Calculated properties

compound	symmetry	case	functional	remark	result
K2BiScTe4	P2/m	at 300 K	r²SCAN+rVV10	-	phonon frequency at which cumulative κ_lat reaches 50% of the total 40 1/cm; phonon frequency at which cumulative κ_lat reaches 90% of the total 101 1/cm
Cu2MgSiSe3S	Cm	at 600 K	r2SCAN meta-GGA	-	median phonon MFP for thermal transport 63 nm; thermal-conductivity-weighted median phonon group velocity 2.4 km/s; median lifetime of heat-carrying phonons 21 ps
Ga-1212 Sr2EuCu2GaO7	-	300 K	r2SCAN meta-GGA	-	lattice contribution to the thermal conductivity 3.4 W/(m·K); isotopically pure lattice thermal conductivity 3.4 W/(m·K); lattice contribution to the thermal conductivity with 100 nm grains 2.7 W/(m·K); phonon thermal diffusivity 1.3 mm²/s; CV 2.63 MJ/(m³ K); heat-capacity-weighted phonon–phonon linewidth in per cent of frequency 2.6
scandium sesquiselenide (Sc2Se3)	Fddd, no. 70	hole carriers	r²SCAN + SOC	The undoped crystal's own electrons and holes change the coefficient by 10 μV/K or more up to 10¹⁸ per cm³ at 900 K, and the second set's often at heavier doping and lower temperature too. Those values hang on the gap, and on giving electrons and holes the same relaxation time. r2SCAN usually makes a gap too narrow. HSE06 gives these bands a gap of 1.30 eV	thermoelectric power at 300 K and a carrier density of 1e+18 cm⁻³ 446 μV/K; thermoelectric power at 300 K and a carrier density of 1e+19 cm⁻³ 253 μV/K; thermoelectric power at 300 K and a carrier density of 1e+20 cm⁻³ 93 μV/K; thermoelectric power at 300 K and a carrier density of 1e+21 cm⁻³ 21 μV/K
IrSi3P2	P1	-	r2SCAN meta-GGA	-	static dielectric constant ε0 18
Ba5Bi2O2	C2/m, no. 12	free carriers (electrons)	HSE06 + SOC	-	thermoelectric power at 300 K and a carrier density of 1e+18 cm⁻³ -504 μV/K; thermoelectric power at 300 K and a carrier density of 1e+19 cm⁻³ -310 μV/K; thermoelectric power at 300 K and a carrier density of 1e+20 cm⁻³ -144 μV/K; thermoelectric power at 300 K and a carrier density of 1e+21 cm⁻³ -47 μV/K
Zn3BeTe4	P-43m	at 600 K	r²SCAN+rVV10	-	median phonon MFP for thermal transport 130 nm; thermal-conductivity-weighted median phonon group velocity 2.1 km/s; median lifetime of heat-carrying phonons 62 ps
SrIn2P2	R-3m, no. 166	-	r²SCAN+rVV10	without LO-TO splitting	highest Γ-point phonon frequency 282 1/cm
CrB-type vanadium monoboride	-	-	r2SCAN meta-GGA	-	αV/3 at 1000 K 7.5 ppm/K; αV/3 at 1300 K 7.7 ppm/K
BiGaO3	R3c, no. 161	hole carriers	HSE06 + SOC	-	thermoelectric power at 900 K and a carrier density of 1e+18 cm⁻³ 853 μV/K; thermoelectric power at 900 K and a carrier density of 1e+19 cm⁻³ 655 μV/K; thermoelectric power at 900 K and a carrier density of 1e+20 cm⁻³ 456 μV/K; thermoelectric power at 900 K and a carrier density of 1e+21 cm⁻³ 259 μV/K
ThAu2Si2	I4/mmm, no. 139	hole carriers	r²SCAN + SOC	The undoped crystal's own electrons and holes change the coefficient by 10 μV/K or more up to 10²¹ per cm³ at 300 K, up to 10²¹ at 600 K and up to 10²¹ at 900 K, and the second set's often at heavier doping and lower temperature too. Those values, of which some even have their sign reversed, hang on the overlap, and on giving electrons and holes the same relaxation time. r2SCAN can close a real gap	thermoelectric power at 300 K and a carrier density of 1e+18 cm⁻³ 4 μV/K; thermoelectric power at 300 K and a carrier density of 1e+19 cm⁻³ 4 μV/K; thermoelectric power at 300 K and a carrier density of 1e+20 cm⁻³ 3 μV/K; thermoelectric power at 300 K and a carrier density of 1e+21 cm⁻³ -1 μV/K
L21 Co2MnSn	-	-	DFT (PBEsol)	-	ħω_p (majority spin) 4.6 eV; N(EF) for majority spin 0.29 per eV per atom; λep for majority-spin carriers 0.17; λtr (majority spin) 0.18; plasma frequency of the minority-spin carriers 0.50 eV; minority-spin DOS at EF 0.025 per eV per atom
Zn7P10	Fdd2, no. 43	-	r2SCAN meta-GGA	-	C44 63.3 GPa; C55 57.8 GPa; C66 45.1 GPa
KBaPS4	Pnma, no. 62	-	r²SCAN+rVV10	-	P rms displacement from equilibrium along a, ⟨u_a²⟩^(1/2), at 298 K 0.135 Å; rms displacement of P along the b axis at 298 K 0.109 Å; u_rms,∥c(P, 298 K) 0.116 Å; S rms displacement from equilibrium along a, ⟨u_a²⟩^(1/2), at 298 K 0.160 Å; rms displacement of S along the b axis at 298 K 0.147 Å; u_rms,∥c(S, 298 K) 0.140 Å
niobium(IV) bromide (NbBr4)	C2/m, no. 12	hole carriers	HSE06 + SOC	The holes are so heavy that they may hop rather than move in bands, which the calculation assumes	thermoelectric power at 900 K and a carrier density of 1e+18 cm⁻³ 819 μV/K; thermoelectric power at 900 K and a carrier density of 1e+19 cm⁻³ 626 μV/K; thermoelectric power at 900 K and a carrier density of 1e+20 cm⁻³ 428 μV/K; thermoelectric power at 900 K and a carrier density of 1e+21 cm⁻³ 232 μV/K
KCu3Se2	C2/m, no. 12	hole carriers	HSE06 + SOC	-	thermoelectric power at 300 K and a carrier density of 1e+18 cm⁻³ 572 μV/K; thermoelectric power at 300 K and a carrier density of 1e+19 cm⁻³ 374 μV/K; thermoelectric power at 300 K and a carrier density of 1e+20 cm⁻³ 176 μV/K; thermoelectric power at 300 K and a carrier density of 1e+21 cm⁻³ 38 μV/K